Simulation summary

At the r²SCAN level, an O vacancy with added H and OH near the interface of SiO2 on Si(001) (model 3) (1.8 Å into the amorphous SiO2 from interface 1) (remark: one site in one model; shallow levels aren't counted; a lower structure may be missing; its depth differs with its charge) shows a single stable charge state over the full range of EF in the Si gap of 0.00 e.